Computed values

HSE06 gives a F atom occupying a C lattice site complexed with a vanadium atom occupying a Si lattice site in 4H-SiC (No. 186) (4H polytype, charge +2, spin 1, on the hexagonal site of C and the quasi-cubic site of Si, about C1 symmetry, nucleus: C with 3 Si at 1.85 to 1.86 Å and 1 V at 1.99 Å, 1.99 Å from the atom with the most spin) an A$_{iso}$(¹³C) of -14.7 MHz, an axial component b of the carbon-13 hyperfine tensor (A∥ = a + 2b) of 0.18 MHz, a Voronoi spin population of the atom of -0.018 electrons, a s contribution to the site's PAW-sphere spin magnetisation of -0.005 electrons and an atomic p spin population ρ$_p$ (PAW sphere) of -0.027 electrons. HSE06 gives substitutional As complexed with a native C interstitial in cubic diamond (C) (charge +2, spin 1/2, about Cs symmetry, nucleus: C with 3 C at 1.40 to 1.49 Å and 1 As at 1.82 Å, 2.15 Å from the atom with the most spin) an A$_{iso}$(¹³C) of 78.2 MHz, an axial component b of the carbon-13 hyperfine tensor (A∥ = a + 2b) of 11.1 MHz, a Voronoi spin population of the atom of 0.086 electrons, a s contribution to the site's PAW-sphere spin magnetisation of 0.012 electrons and an atomic p spin population ρ$_p$ (PAW sphere) of 0.057 electrons.